Relaxed structures from a DFT study of these cases:
- H2 adsorbed on amorphous HfO2 with 6.7 OH per nm², carrying the product of O-H* + Ru(PhEt)(Et-chd) → O-Ru(PhEt)(Et-chd·H)*
- the reaction Ru(PhEt)(Et-chd·H)* + H2 → RuH(PhEt)* + Et-chd·H2 on amorphous HfO2 with 6.7 OH per nm², carrying the product of O-H* + Ru(PhEt)(Et-chd) → O-Ru(PhEt)(Et-chd·H)*
- the reaction Ru(PhEt)(Et-chd·H)* + H2 → Ru(Et-chd·H)(H2)* + PhEt (with further changes of bonds) on amorphous HfO2 with 6.7 OH per nm², carrying the product of O-H* + Ru(PhEt)(Et-chd) → O-Ru(PhEt)(Et-chd·H)*
- the reaction Ru(PhEt)(Et-chd·H)* + H2 → RuH(PhEt)(Et-chd·H)* + H* (with that H on an atom that held the fragment) on amorphous HfO2 with 6.7 OH per nm², carrying the product of O-H* + Ru(PhEt)(Et-chd) → O-Ru(PhEt)(Et-chd·H)*

They can include metastable forms and reference structures, such as a clean host or a free molecule. Learned potentials proposed many of the starting structures, and made any amorphous part.

A slab (C16H38Hf28O63Ru), relaxed in r2SCAN+rVV10 with the first 49 atoms held:
146
Lattice="11.0452 0 0 -0.3012 10.8186 0 0 0 32.5" pbc="T T F"
H 3.936 6.808 6
O 4.147 7.473 6.655
H 0.503 1.544 7.021
H 2.618 3.776 7.005
O 1.034 0.885 7.479
O 1.971 3.436 7.627
H 6.892 8.544 7.691
O 1.544 9.102 7.869
O 9.528 8.735 8.066
Hf 3.057 7.979 8.209
H 4.377 10.627 8.22
O 2.018 6.307 8.3
O 4.565 9.685 8.312
O 6.901 8.257 8.61
Hf -0.088 9.996 8.559
O 10.165 4.413 8.75
Hf 2.333 1.742 8.914
O 4.261 1.958 8.916
Hf 1.026 4.792 8.981
H 6.879 6.044 8.958
O 9.872 0.572 9.287
O 6.962 5.309 9.578
O 7.571 2.533 9.751
Hf 8.725 8.243 9.782
O 1.72 0.124 9.932
Hf 5.617 9.168 10.042
O 1.548 3.061 10.13
Hf 8.717 4.309 10.109
O 3.958 7.954 10.117
Hf 5.618 2.347 10.356
O 9.403 6.454 10.389
O 10.53 9.066 10.431
O 5.564 0.263 10.567
Hf 8.797 1.012 10.78
O 7.66 9.826 10.836
O 0.983 5.385 10.872
O 5.046 4.194 10.951
O 6.887 7.56 10.973
O 9.74 2.813 11.216
Hf 6.206 5.764 11.69
O 1.466 8.172 11.661
Hf 0.733 10.249 11.7
Hf -0.152 6.857 11.828
Hf 0.517 3.438 11.92
O 7.726 4.499 11.956
O 4.279 2.079 12.061
O 6.846 1.814 12.203
Hf 3.387 7.977 12.179
O 5.192 9.052 12.168
O 9.955 0.163 12.267
O 0.981 1.476 12.341
O 4.177 6.112 12.332
O 2.802 10.178 12.548
Hf 5.136 0.299 12.644
O 10.296 5.036 12.592
Hf 7.387 8.696 12.738
Hf 4.031 4.002 12.784
O 9.411 8.088 12.796
O 2.089 3.871 13.151
O 6.737 6.883 13.464
O 6.692 10.46 13.471
Hf 7.485 3.124 13.59
O 5.783 4.24 13.625
O 0.459 9.907 13.731
O 0.399 6.866 13.915
Hf 10.794 1.062 13.993
O -0.066 3.156 14.23
O 3.033 8.116 14.239
O 8.867 1.735 14.265
O 4.427 0.212 14.533
Hf 10.241 5.157 14.576
O 8.289 4.709 14.797
Hf 10.181 8.596 14.759
O 7.94 8.758 14.834
Hf 2.278 10.104 14.755
H 5.81 4.881 14.943
O 3.216 5.173 15.005
Hf 7.906 0.123 15.121
O 1.569 1.219 15.08
O 6.594 1.875 15.133
Hf 1.875 3.321 15.156
O 3.896 2.831 15.278
Hf 7.434 6.707 15.368
Hf 1.959 6.793 15.366
O 9.627 10.518 15.403
O 9.47 6.838 15.629
O 0.757 5.051 15.82
O 5.897 5.329 15.86
O 0.996 8.607 15.86
Hf 4.966 1.371 16.164
H 7.909 3.446 16.554
O 3.154 10.63 16.696
O 6.237 10.609 16.653
Hf 4.213 4.621 16.817
H 6.14 9.663 16.878
O 6.688 7.622 17.005
O 2.981 6.466 17.141
O 2.345 3.573 17.242
H 8.95 1.3 17.403
H 6.046 7.136 17.542
H 2.58 10.568 17.463
O 5.109 2.858 17.598
C 8.074 3.281 17.61
H 1.674 4.157 17.616
H 3.158 6.878 17.989
C 8.59 2.073 18.07
H 7.3 5.242 18.129
H -0.063 5.126 18.264
C 7.722 4.322 18.513
O 4.809 5.52 18.545
H 3.25 1.393 18.593
H -0.03 4.819 18.943
H 5.014 10.786 18.867
H 5.295 4.913 19.114
Ru 6.5 2.517 19.168
C 5.128 0.819 19.518
C 8.582 1.856 19.467
H 3.337 3.478 19.46
C 3.709 1.348 19.579
H 8.889 0.894 19.852
C 7.889 4.178 19.904
H 9.071 6.672 19.905
H 6.989 10.166 20.148
H 3.116 0.637 20.173
C 3.68 2.756 20.198
C 8.302 2.913 20.382
H 6.768 5.896 20.456
C 5.965 0.954 20.641
C 5.073 3.069 20.68
C 7.631 5.332 20.823
C 8.846 6.261 20.891
H 2.98 2.797 21.045
C 6.599 10.666 21.039
H 5.193 4.089 21.051
H 9.731 5.73 21.245
H 8.389 2.742 21.449
H 5.02 9.208 21.353
H 7.752 0.239 21.606
H 8.652 7.092 21.571
C 5.501 1.976 21.653
H 7.382 4.958 21.82
C 5.854 9.645 21.905
H 6.521 8.836 22.207
H 4.687 1.618 22.308
H 6.329 2.279 22.299
H 5.456 10.109 22.81

A slab (C16H38Hf28O63Ru), relaxed in r2SCAN+rVV10 with the first 49 atoms held:
146
Lattice="11.0452 0 0 -0.3012 10.8186 0 0 0 32.5" pbc="T T F"
H 3.936 6.808 6
O 4.147 7.473 6.655
H 0.503 1.544 7.021
H 2.618 3.776 7.005
O 1.034 0.885 7.479
O 1.971 3.436 7.627
H 6.892 8.544 7.691
O 1.544 9.102 7.869
O 9.528 8.735 8.066
Hf 3.057 7.979 8.209
H 4.377 10.627 8.22
O 2.018 6.307 8.3
O 4.565 9.685 8.312
O 6.901 8.257 8.61
Hf -0.088 9.996 8.559
O 10.165 4.413 8.75
Hf 2.333 1.742 8.914
O 4.261 1.958 8.916
Hf 1.026 4.792 8.981
H 6.879 6.044 8.958
O 9.872 0.572 9.287
O 6.962 5.309 9.578
O 7.571 2.533 9.751
Hf 8.725 8.243 9.782
O 1.72 0.124 9.932
Hf 5.617 9.168 10.042
O 1.548 3.061 10.13
Hf 8.717 4.309 10.109
O 3.958 7.954 10.117
Hf 5.618 2.347 10.356
O 9.403 6.454 10.389
O 10.53 9.066 10.431
O 5.564 0.263 10.567
Hf 8.797 1.012 10.78
O 7.66 9.826 10.836
O 0.983 5.385 10.872
O 5.046 4.194 10.951
O 6.887 7.56 10.973
O 9.74 2.813 11.216
Hf 6.206 5.764 11.69
O 1.466 8.172 11.661
Hf 0.733 10.249 11.7
Hf -0.152 6.857 11.828
Hf 0.517 3.438 11.92
O 7.726 4.499 11.956
O 4.279 2.079 12.061
O 6.846 1.814 12.203
Hf 3.387 7.977 12.179
O 5.192 9.052 12.168
O 9.955 0.163 12.267
O 0.98 1.476 12.342
O 4.177 6.112 12.333
O 2.803 10.178 12.548
Hf 5.135 0.299 12.645
O 10.297 5.035 12.594
Hf 7.387 8.695 12.738
Hf 4.029 4.004 12.78
O 9.412 8.088 12.795
O 2.089 3.865 13.153
O 6.737 6.881 13.463
O 6.692 10.46 13.469
Hf 7.484 3.123 13.591
O 5.78 4.235 13.625
O 0.46 9.907 13.731
O 0.401 6.866 13.914
Hf 10.794 1.063 13.995
O -0.066 3.156 14.235
O 3.035 8.115 14.239
O 8.866 1.734 14.266
O 4.425 0.214 14.534
Hf 10.242 5.156 14.579
O 8.289 4.706 14.799
Hf 10.182 8.595 14.758
O 7.939 8.756 14.832
Hf 2.278 10.105 14.756
H 5.809 4.88 14.938
O 3.217 5.169 15.002
Hf 7.906 0.12 15.119
O 1.57 1.218 15.082
O 6.593 1.87 15.133
Hf 1.877 3.323 15.16
O 3.894 2.829 15.3
Hf 7.435 6.704 15.367
Hf 1.962 6.792 15.366
O 9.627 10.516 15.402
O 9.47 6.838 15.625
O 0.758 5.053 15.823
O 5.897 5.328 15.856
O 0.998 8.606 15.86
Hf 4.969 1.363 16.171
H 7.944 3.373 16.536
O 3.156 10.624 16.698
O 6.238 10.6 16.651
Hf 4.219 4.615 16.815
H 6.145 9.654 16.878
O 6.694 7.616 17.007
O 2.999 6.469 17.135
O 2.338 3.595 17.252
H 8.954 1.224 17.423
H 6.056 7.126 17.546
H 2.584 10.557 17.467
O 5.115 2.852 17.602
C 8.1 3.219 17.594
H 1.671 4.206 17.59
H 3.157 6.895 17.98
C 8.599 2.013 18.074
H 7.346 5.196 18.082
C 7.756 4.276 18.482
O 4.836 5.509 18.543
H 3.244 1.395 18.599
H 5 10.772 18.874
H 5.335 4.897 19.095
Ru 6.508 2.495 19.163
C 5.122 0.812 19.52
C 8.58 1.816 19.475
H 3.356 3.483 19.452
C 3.707 1.352 19.584
H 9.145 6.612 19.787
H 8.876 0.857 19.875
C 7.92 4.154 19.873
H 3.112 0.65 20.184
C 3.693 2.764 20.194
H 2.981 5.99 20.154
H 6.971 10.141 20.159
C 8.311 2.889 20.374
H 6.835 5.903 20.4
H 2.357 6.216 20.496
C 5.961 0.943 20.643
C 5.089 3.066 20.674
C 7.693 5.332 20.768
C 8.929 6.236 20.788
H 2.993 2.818 21.04
H 5.22 4.087 21.042
C 6.582 10.647 21.047
H 9.808 5.694 21.143
H 8.396 2.735 21.443
H 8.767 7.091 21.446
H 4.989 9.203 21.354
H 7.736 0.212 21.618
C 5.507 1.973 21.652
H 7.454 4.989 21.778
C 5.822 9.635 21.911
H 6.479 8.822 22.222
H 4.689 1.625 22.308
H 6.338 2.271 22.296
H 5.42 10.105 22.811

A slab (C16H36Hf28O63Ru), relaxed in r2SCAN+rVV10 with the first 49 atoms held:
144
Lattice="11.0452 0 0 -0.3012 10.8186 0 0 0 32.5" pbc="T T F"
H 3.936 6.808 6
O 4.147 7.473 6.655
H 0.503 1.544 7.021
H 2.618 3.776 7.005
O 1.034 0.885 7.479
O 1.971 3.436 7.627
H 6.892 8.544 7.691
O 1.544 9.102 7.869
O 9.528 8.735 8.066
Hf 3.057 7.979 8.209
H 4.377 10.627 8.22
O 2.018 6.307 8.3
O 4.565 9.685 8.312
O 6.901 8.257 8.61
Hf -0.088 9.996 8.559
O 10.165 4.413 8.75
Hf 2.333 1.742 8.914
O 4.261 1.958 8.916
Hf 1.026 4.792 8.981
H 6.879 6.044 8.958
O 9.872 0.572 9.287
O 6.962 5.309 9.578
O 7.571 2.533 9.751
Hf 8.725 8.243 9.782
O 1.72 0.124 9.932
Hf 5.617 9.168 10.042
O 1.548 3.061 10.13
Hf 8.717 4.309 10.109
O 3.958 7.954 10.117
Hf 5.618 2.347 10.356
O 9.403 6.454 10.389
O 10.53 9.066 10.431
O 5.564 0.263 10.567
Hf 8.797 1.012 10.78
O 7.66 9.826 10.836
O 0.983 5.385 10.872
O 5.046 4.194 10.951
O 6.887 7.56 10.973
O 9.74 2.813 11.216
Hf 6.206 5.764 11.69
O 1.466 8.172 11.661
Hf 0.733 10.249 11.7
Hf -0.152 6.857 11.828
Hf 0.517 3.438 11.92
O 7.726 4.499 11.956
O 4.279 2.079 12.061
O 6.846 1.814 12.203
Hf 3.387 7.977 12.179
O 5.192 9.052 12.168
O 9.957 0.162 12.265
O 0.981 1.476 12.342
O 4.177 6.113 12.334
O 2.803 10.179 12.549
Hf 5.133 0.298 12.645
O 10.297 5.036 12.594
Hf 7.386 8.695 12.738
Hf 4.03 4.003 12.781
O 9.412 8.089 12.796
O 2.089 3.869 13.152
O 6.737 6.882 13.463
O 6.691 10.46 13.469
Hf 7.487 3.122 13.59
O 5.782 4.236 13.621
O 0.461 9.908 13.732
O 0.402 6.867 13.914
Hf 10.794 1.062 13.993
O -0.066 3.155 14.232
O 3.035 8.118 14.24
O 8.866 1.731 14.262
O 4.428 0.213 14.536
Hf 10.243 5.157 14.578
O 8.291 4.706 14.799
Hf 10.181 8.597 14.758
O 7.938 8.757 14.834
Hf 2.278 10.107 14.758
H 5.813 4.88 14.931
O 3.218 5.175 14.999
Hf 7.903 0.12 15.119
O 1.569 1.219 15.082
O 6.596 1.874 15.135
Hf 1.877 3.322 15.156
O 3.896 2.832 15.286
Hf 7.437 6.705 15.367
Hf 1.96 6.795 15.366
O 9.625 10.517 15.402
O 9.473 6.839 15.625
O 0.759 5.051 15.822
O 5.901 5.328 15.849
O 0.998 8.609 15.86
Hf 4.969 1.372 16.17
H 7.886 3.486 16.58
O 3.152 10.643 16.704
O 6.231 10.604 16.652
Hf 4.22 4.624 16.808
H 6.131 9.659 16.88
O 6.7 7.606 17.013
O 2.984 6.466 17.14
O 2.342 3.592 17.246
H 8.882 1.273 17.301
H 6.063 7.107 17.547
H 2.57 10.596 17.467
O 5.122 2.868 17.596
C 8.074 3.269 17.623
H 1.674 4.205 17.578
C 8.553 2.02 18.011
H 3.181 6.894 17.976
H 7.444 5.252 18.234
O 4.844 5.535 18.518
H 3.239 1.453 18.614
C 7.807 4.291 18.578
H 4.966 10.797 18.926
H 5.364 4.935 19.063
Ru 6.512 2.507 19.164
C 8.56 1.73 19.392
H 3.365 3.551 19.448
C 5.102 0.853 19.553
C 3.695 1.416 19.602
H 8.826 0.736 19.724
H 8.137 6.898 19.69
C 8.027 4.073 19.953
H 6.465 6.508 20.075
H 3.086 0.732 20.208
C 3.701 2.837 20.194
H 6.876 10.114 20.255
C 8.355 2.759 20.357
C 7.479 6.527 20.478
C 5.942 0.996 20.674
C 5.105 3.133 20.659
H 3.01 2.908 21.047
H 5.25 4.162 20.998
C 7.924 5.163 20.984
C 6.541 10.698 21.118
H 7.502 7.246 21.297
H 8.463 2.538 21.412
H 8.917 5.246 21.439
H 7.731 0.267 21.628
H 4.92 9.329 21.587
C 5.512 2.06 21.66
H 7.264 4.818 21.788
C 5.777 9.786 22.084
H 4.695 1.744 22.332
H 6.355 2.358 22.289
H 6.421 8.987 22.453
H 5.411 10.345 22.947

A slab (C16H38Hf28O63Ru), relaxed in r2SCAN+rVV10 with the first 49 atoms held:
146
Lattice="11.0452 0 0 -0.3012 10.8186 0 0 0 32.5" pbc="T T F"
H 3.936 6.808 6
O 4.147 7.473 6.655
H 0.503 1.544 7.021
H 2.618 3.776 7.005
O 1.034 0.885 7.479
O 1.971 3.436 7.627
H 6.892 8.544 7.691
O 1.544 9.102 7.869
O 9.528 8.735 8.066
Hf 3.057 7.979 8.209
H 4.377 10.627 8.22
O 2.018 6.307 8.3
O 4.565 9.685 8.312
O 6.901 8.257 8.61
Hf -0.088 9.996 8.559
O 10.165 4.413 8.75
Hf 2.333 1.742 8.914
O 4.261 1.958 8.916
Hf 1.026 4.792 8.981
H 6.879 6.044 8.958
O 9.872 0.572 9.287
O 6.962 5.309 9.578
O 7.571 2.533 9.751
Hf 8.725 8.243 9.782
O 1.72 0.124 9.932
Hf 5.617 9.168 10.042
O 1.548 3.061 10.13
Hf 8.717 4.309 10.109
O 3.958 7.954 10.117
Hf 5.618 2.347 10.356
O 9.403 6.454 10.389
O 10.53 9.066 10.431
O 5.564 0.263 10.567
Hf 8.797 1.012 10.78
O 7.66 9.826 10.836
O 0.983 5.385 10.872
O 5.046 4.194 10.951
O 6.887 7.56 10.973
O 9.74 2.813 11.216
Hf 6.206 5.764 11.69
O 1.466 8.172 11.661
Hf 0.733 10.249 11.7
Hf -0.152 6.857 11.828
Hf 0.517 3.438 11.92
O 7.726 4.499 11.956
O 4.279 2.079 12.061
O 6.846 1.814 12.203
Hf 3.387 7.977 12.179
O 5.192 9.052 12.168
O 9.955 0.164 12.267
O 0.98 1.476 12.342
O 4.177 6.112 12.333
O 2.802 10.178 12.547
Hf 5.135 0.299 12.645
O 10.297 5.036 12.594
Hf 7.387 8.695 12.738
Hf 4.029 4.003 12.78
O 9.412 8.088 12.795
O 2.088 3.868 13.153
O 6.737 6.882 13.463
O 6.693 10.459 13.468
Hf 7.485 3.123 13.589
O 5.781 4.236 13.621
O 0.46 9.908 13.731
O 0.402 6.866 13.915
Hf 10.794 1.063 13.995
O -0.066 3.156 14.233
O 3.034 8.116 14.24
O 8.866 1.735 14.267
O 4.425 0.212 14.534
Hf 10.243 5.157 14.579
O 8.29 4.707 14.799
Hf 10.182 8.596 14.758
O 7.939 8.756 14.833
Hf 2.277 10.104 14.757
H 5.808 4.882 14.931
O 3.217 5.172 15.004
Hf 7.905 0.12 15.119
O 1.57 1.22 15.082
O 6.591 1.869 15.128
Hf 1.876 3.323 15.16
O 3.895 2.831 15.292
Hf 7.436 6.704 15.367
Hf 1.961 6.793 15.368
O 9.626 10.516 15.402
O 9.472 6.838 15.626
O 0.758 5.052 15.824
O 5.896 5.33 15.849
O 0.998 8.607 15.861
Hf 4.968 1.366 16.168
H 7.975 3.33 16.516
O 6.235 10.602 16.649
O 3.153 10.631 16.699
Hf 4.222 4.618 16.813
H 6.141 9.657 16.879
O 6.7 7.609 17.012
O 2.993 6.464 17.143
O 2.341 3.594 17.251
H 8.963 1.183 17.437
H 2.579 10.573 17.467
O 5.12 2.858 17.596
C 8.123 3.186 17.577
H 1.674 4.203 17.59
H 6.068 7.115 17.555
H 7.376 5.173 18.038
H 3.168 6.902 17.978
C 8.609 1.983 18.075
C 7.78 4.256 18.45
O 4.862 5.521 18.528
H 3.24 1.428 18.601
H 4.981 10.783 18.867
H 5.366 4.908 19.075
Ru 6.517 2.493 19.155
C 5.115 0.824 19.515
C 8.581 1.805 19.479
H 3.376 3.516 19.461
C 3.707 1.379 19.584
H 9.144 6.62 19.668
C 7.942 4.153 19.843
H 8.868 0.849 19.892
H 6.962 10.137 20.14
H 3.106 0.682 20.185
C 3.709 2.79 20.198
C 8.32 2.892 20.363
H 6.862 5.91 20.362
H 3.41 6.219 20.356
C 5.96 0.943 20.635
C 5.111 3.076 20.673
C 7.732 5.349 20.718
C 8.965 6.258 20.682
H 2.937 6.477 20.873
H 3.014 2.848 21.048
H 5.256 4.094 21.04
H 9.859 5.724 21.012
C 6.569 10.635 21.031
H 8.822 7.122 21.332
H 4.971 9.19 21.304
H 8.403 2.753 21.433
H 7.721 0.187 21.613
C 5.521 1.976 21.647
H 7.522 5.027 21.741
C 5.796 9.617 21.877
H 6.448 8.8 22.19
H 4.702 1.636 22.306
H 6.358 2.264 22.287
H 5.382 10.079 22.775

A slab (C16H38Hf28O63Ru), relaxed in r2SCAN+rVV10 with the first 49 atoms held:
146
Lattice="11.0452 0 0 -0.3012 10.8186 0 0 0 32.5" pbc="T T F"
H 3.936 6.808 6
O 4.147 7.473 6.655
H 0.503 1.544 7.021
H 2.618 3.776 7.005
O 1.034 0.885 7.479
O 1.971 3.436 7.627
H 6.892 8.544 7.691
O 1.544 9.102 7.869
O 9.528 8.735 8.066
Hf 3.057 7.979 8.209
H 4.377 10.627 8.22
O 2.018 6.307 8.3
O 4.565 9.685 8.312
O 6.901 8.257 8.61
Hf -0.088 9.996 8.559
O 10.165 4.413 8.75
Hf 2.333 1.742 8.914
O 4.261 1.958 8.916
Hf 1.026 4.792 8.981
H 6.879 6.044 8.958
O 9.872 0.572 9.287
O 6.962 5.309 9.578
O 7.571 2.533 9.751
Hf 8.725 8.243 9.782
O 1.72 0.124 9.932
Hf 5.617 9.168 10.042
O 1.548 3.061 10.13
Hf 8.717 4.309 10.109
O 3.958 7.954 10.117
Hf 5.618 2.347 10.356
O 9.403 6.454 10.389
O 10.53 9.066 10.431
O 5.564 0.263 10.567
Hf 8.797 1.012 10.78
O 7.66 9.826 10.836
O 0.983 5.385 10.872
O 5.046 4.194 10.951
O 6.887 7.56 10.973
O 9.74 2.813 11.216
Hf 6.206 5.764 11.69
O 1.466 8.172 11.661
Hf 0.733 10.249 11.7
Hf -0.152 6.857 11.828
Hf 0.517 3.438 11.92
O 7.726 4.499 11.956
O 4.279 2.079 12.061
O 6.846 1.814 12.203
Hf 3.387 7.977 12.179
O 5.192 9.052 12.168
O 9.957 0.162 12.265
O 0.981 1.476 12.342
O 4.176 6.113 12.332
O 2.803 10.179 12.549
Hf 5.133 0.298 12.645
O 10.297 5.036 12.594
Hf 7.386 8.694 12.738
Hf 4.029 4.003 12.78
O 9.412 8.089 12.796
O 2.089 3.867 13.152
O 6.737 6.881 13.463
O 6.691 10.459 13.469
Hf 7.486 3.122 13.591
O 5.781 4.236 13.621
O 0.461 9.908 13.732
O 0.402 6.866 13.913
Hf 10.793 1.062 13.993
O -0.067 3.155 14.233
O 3.035 8.118 14.24
O 8.866 1.731 14.262
O 4.427 0.214 14.536
Hf 10.243 5.156 14.578
O 8.291 4.705 14.8
Hf 10.181 8.596 14.758
O 7.937 8.756 14.834
Hf 2.278 10.107 14.758
H 5.812 4.881 14.93
O 3.218 5.174 14.998
Hf 7.903 0.119 15.119
O 1.568 1.219 15.083
O 6.596 1.873 15.136
Hf 1.876 3.321 15.157
O 3.895 2.831 15.29
Hf 7.438 6.704 15.367
Hf 1.961 6.795 15.365
O 9.625 10.516 15.401
O 9.473 6.838 15.625
O 0.76 5.051 15.821
O 5.9 5.329 15.848
O 0.999 8.608 15.859
Hf 4.97 1.37 16.172
H 7.896 3.48 16.589
O 6.23 10.6 16.649
O 3.152 10.639 16.703
Hf 4.221 4.622 16.806
H 6.131 9.656 16.879
O 6.705 7.603 17.016
O 2.99 6.466 17.139
O 2.341 3.596 17.247
H 8.88 1.258 17.304
H 2.571 10.59 17.467
O 5.121 2.866 17.595
C 8.08 3.257 17.632
H 1.673 4.209 17.579
H 6.069 7.104 17.551
C 8.552 2.004 18.016
H 3.169 6.905 17.972
H 7.455 5.238 18.25
O 4.852 5.524 18.521
H 3.223 1.457 18.603
C 7.813 4.275 18.591
H 4.944 10.789 18.912
H 5.38 4.916 19.05
Ru 6.507 2.493 19.163
C 8.552 1.707 19.395
H 3.361 3.551 19.443
C 5.084 0.845 19.542
C 3.681 1.415 19.591
H 8.813 0.711 19.725
H 8.14 6.876 19.72
C 8.025 4.049 19.966
H 6.465 6.485 20.091
H 3.068 0.732 20.195
C 3.693 2.834 20.188
H 6.854 10.097 20.236
C 8.348 2.733 20.364
H 3.306 6.133 20.354
C 7.476 6.5 20.5
C 5.923 0.978 20.665
C 5.097 3.121 20.657
H 2.813 6.365 20.866
H 3.001 2.906 21.039
H 5.245 4.147 21.002
C 7.915 5.132 21.002
C 6.512 10.67 21.103
H 7.494 7.214 21.324
H 8.45 2.506 21.418
H 8.905 5.212 21.467
H 4.881 9.297 21.524
H 7.697 0.227 21.63
C 5.496 2.04 21.654
H 7.248 4.784 21.798
C 5.73 9.746 22.044
H 4.675 1.726 22.322
H 6.339 2.331 22.287
H 6.365 8.941 22.412
H 5.348 10.292 22.908

A slab (C16H36Hf28O63Ru), relaxed in r2SCAN+rVV10 with the first 49 atoms held:
144
Lattice="11.0452 0 0 -0.3012 10.8186 0 0 0 32.5" pbc="T T F"
H 3.936 6.808 6
O 4.147 7.473 6.655
H 0.503 1.544 7.021
H 2.618 3.776 7.005
O 1.034 0.885 7.479
O 1.971 3.436 7.627
H 6.892 8.544 7.691
O 1.544 9.102 7.869
O 9.528 8.735 8.066
Hf 3.057 7.979 8.209
H 4.377 10.627 8.22
O 2.018 6.307 8.3
O 4.565 9.685 8.312
O 6.901 8.257 8.61
Hf -0.088 9.996 8.559
O 10.165 4.413 8.75
Hf 2.333 1.742 8.914
O 4.261 1.958 8.916
Hf 1.026 4.792 8.981
H 6.879 6.044 8.958
O 9.872 0.572 9.287
O 6.962 5.309 9.578
O 7.571 2.533 9.751
Hf 8.725 8.243 9.782
O 1.72 0.124 9.932
Hf 5.617 9.168 10.042
O 1.548 3.061 10.13
Hf 8.717 4.309 10.109
O 3.958 7.954 10.117
Hf 5.618 2.347 10.356
O 9.403 6.454 10.389
O 10.53 9.066 10.431
O 5.564 0.263 10.567
Hf 8.797 1.012 10.78
O 7.66 9.826 10.836
O 0.983 5.385 10.872
O 5.046 4.194 10.951
O 6.887 7.56 10.973
O 9.74 2.813 11.216
Hf 6.206 5.764 11.69
O 1.466 8.172 11.661
Hf 0.733 10.249 11.7
Hf -0.152 6.857 11.828
Hf 0.517 3.438 11.92
O 7.726 4.499 11.956
O 4.279 2.079 12.061
O 6.846 1.814 12.203
Hf 3.387 7.977 12.179
O 5.192 9.052 12.168
O 9.955 0.163 12.267
O 0.98 1.476 12.342
O 4.177 6.112 12.332
O 2.803 10.178 12.548
Hf 5.135 0.299 12.645
O 10.297 5.036 12.594
Hf 7.387 8.695 12.738
Hf 4.029 4.003 12.78
O 9.412 8.088 12.795
O 2.089 3.868 13.152
O 6.737 6.882 13.463
O 6.692 10.46 13.469
Hf 7.485 3.123 13.59
O 5.781 4.236 13.622
O 0.459 9.907 13.731
O 0.402 6.866 13.915
Hf 10.794 1.063 13.994
O -0.066 3.156 14.233
O 3.034 8.116 14.24
O 8.866 1.735 14.266
O 4.426 0.211 14.534
Hf 10.242 5.157 14.579
O 8.29 4.707 14.799
Hf 10.181 8.596 14.758
O 7.939 8.757 14.833
Hf 2.277 10.105 14.756
H 5.808 4.882 14.934
O 3.216 5.171 15.002
Hf 7.906 0.121 15.119
O 1.569 1.219 15.082
O 6.592 1.871 15.13
Hf 1.877 3.323 15.158
O 3.895 2.83 15.291
Hf 7.436 6.705 15.367
Hf 1.961 6.793 15.368
O 9.626 10.517 15.402
O 9.472 6.839 15.626
O 0.758 5.052 15.823
O 5.896 5.33 15.851
O 0.998 8.608 15.86
Hf 4.967 1.367 16.168
H 7.957 3.355 16.527
O 3.154 10.631 16.699
O 6.237 10.605 16.652
Hf 4.22 4.619 16.814
H 6.141 9.659 16.88
O 6.698 7.611 17.011
O 2.99 6.466 17.14
O 2.34 3.592 17.249
H 8.959 1.212 17.439
H 2.578 10.572 17.466
O 5.117 2.857 17.599
C 8.109 3.21 17.587
H 1.672 4.203 17.583
H 6.062 7.118 17.551
H 3.182 6.887 17.98
C 8.604 2.009 18.081
H 7.348 5.191 18.054
C 7.761 4.276 18.463
O 4.84 5.524 18.532
H 3.246 1.414 18.601
H 4.997 10.785 18.878
H 5.329 4.917 19.097
Ru 6.511 2.504 19.163
C 5.122 0.826 19.524
C 8.581 1.827 19.484
H 3.361 3.504 19.458
C 3.708 1.37 19.586
H 9.1 6.648 19.701
H 8.874 0.872 19.895
C 7.923 4.169 19.857
H 3.111 0.67 20.186
C 3.698 2.783 20.197
H 6.967 10.149 20.161
C 8.312 2.911 20.371
H 6.818 5.908 20.375
C 5.962 0.955 20.646
C 5.096 3.081 20.675
C 7.693 5.36 20.735
C 8.911 6.288 20.714
H 3.001 2.836 21.046
H 5.231 4.102 21.04
C 6.579 10.657 21.05
H 9.807 5.773 21.065
H 8.395 2.768 21.442
H 8.742 7.154 21.356
H 4.978 9.222 21.359
H 7.734 0.219 21.62
C 5.512 1.988 21.653
H 7.48 5.03 21.756
C 5.816 9.647 21.914
H 6.47 8.829 22.221
H 4.695 1.644 22.312
H 6.346 2.285 22.295
H 5.42 10.118 22.816
